- Mg6Te5S (Pm): DFT-PBEsol K$_{0}$ 38 GPa
- trigonal SrLaAg$_{2}$Pb$_{2}$ (No. 164): hybrid DFT (HSE06) K$_{0}$ 43 GPa
- tetragonal TiNiCuSi$_{2}$ (No. 119): DFT-PBEsol K$_{0}$ 170 GPa
- monoclinic Be$_{2}$Zn$_{2}$STe$_{3}$ (No. 6): DFT-PBEsol K$_{0}$ 60 GPa
- monoclinic Ag$_{2}$SrO$_{2}$ (No. 15): DFT (r2SCAN) (remark: doubtful: the cell is unstable against strain in DFT) K$_{0}$ 75 GPa
- LiMgBi (R-3m): PET-OMat-S (machine-learned potential) K$_{0}$ 28 GPa
- Mg2LaCdP3 (P63/mmc): DFT-PBEsol K$_{0}$ 65 GPa
- RaSrBiAsO6 (R3): PET-MAD-S 1.6 (machine-learned potential) K$_{0}$ 132 GPa
- orthorhombic BaScCuTe$_{3}$ (No. 63): DFT-PBEsol K$_{0}$ 44 GPa
- trigonal InLaPt$_{2}$Al$_{2}$ (No. 164): SevenNet-l3i5 (machine-learned potential) K$_{0}$ 100 GPa
- TaWNbRu (F-43m): DFT (LDA) K$_{0}$ 275 GPa
- monoclinic SnHfSi$_{2}$O$_{8}$ (No. 12): PET-OMAD-S (machine-learned potential) K$_{0}$ 244 GPa
- tetragonal Pb$_{3}$HgSe$_{4}$ (No. 123): DFT-PBEsol K$_{0}$ 55 GPa
- tetragonal Sc$_{3}$Au$_{2}$Zn (No. 123): MACE-MPA-0 (machine-learned potential) K$_{0}$ 77 GPa
- tetragonal Ti$_{6}$Ga$_{2}$C (No. 123): DFT-PBEsol K$_{0}$ 142 GPa
- hexagonal In$_{3}$AlO$_{6}$ (No. 187): DFT-PBEsol K$_{0}$ 175 GPa